Computed values

Crystal	Symmetry	Functional	Cell volume per atom [Å3/atom]
magnesium nickel silicide MgNi₂Si	Pnma	DFT (r2SCAN)	13.1
lanthanum platinum germanide La₃Pt₂Ge₄	C2/m	DFT (r2SCAN)	22.7
Zn-In-Ga compound Zn₂InGa₆	C2/m	DFT (r2SCAN)	18.9
La-Y-In-Sn compound LaYInSn	Amm2	DFT (r2SCAN)	30.4
strontium rhodium gallium germanide Sr₂Rh₄GaGe₃	P4̄m2	DFT (r2SCAN)	18.7
Ca-Mg compound Ca₄Mg	C2/m	DFT (r2SCAN)	38.7
Ir-Ga-Al compound IrGa₂Al	Cmcm	DFT (r2SCAN)	15.9
Sc-Co-Al compound ScCo₄Al	F4̄3m	DFT (r2SCAN)	12.9
Ba8Al10O5(BO3)12	P-1	DFT (r2SCAN)	13.1
nickel copper antimonide Ni₅Cu₂Sb	I4/mmm	DFT (r2SCAN)	11.7
rubidium cerium gallium sulfide RbCeGaS₄	P2₁/m	r2SCAN+rVV10	25.7
strontium lanthanum uranium arsenide Sr₃La₂UAs₆	C2/m	r2SCAN+rVV10	29.0
Cs2RbPa3S8	P1	r2SCAN+rVV10	34.4
rubidium calcium neptunium oxide Rb₂CaNp₃O₁₂	C2/m	DFT (r2SCAN)	18.6
Sr-Mg-Al compound Sr₃Mg₂Al₇	R3̄m	DFT (r2SCAN)	23.1
rubidium copper nickel bromide Rb₃Cu₂NiBr₈	P2₁/m	r2SCAN+U+rVV10	30.6
Gd-In compound Gd₃In₅	Cmcm	DFT (r2SCAN)	26.3
ThVO₄F	C2/m	DFT (r2SCAN)	16.5
Sr-Ir-In compound Sr₂IrIn	Amm2	DFT (r2SCAN)	30.7
C₂₀H₄₀CoN₄O₁₂	P1̄	r2SCAN+rVV10	8.6
K3NaBe2H8	P-3m1	DFT (r2SCAN)	13.6
C₁₄H₁₄Cl₂Zr	C2/c	r2SCAN+rVV10	10.5
magnesium chromium bromide Mg₃CrBr₈	C2/m	r2SCAN+U+rVV10	26.5
magnesium ruthenium germanide Mg₂RuGe	P6₃/mmc	DFT (r2SCAN)	17.4